Simulation summary

At the r²SCAN with semicore states level, a Ga atom (bonded to 5 O at 1.84 to 2.12 Å) in amorphous InGaZnO4 generated with a cooling rate of 3 K/ps (quenched sample no. 1, free of defects) (remark: such values missed their lab check; a learned potential made the glass) shows a quadrupole coupling C_Q of ⁷¹Ga of -14.4 MHz.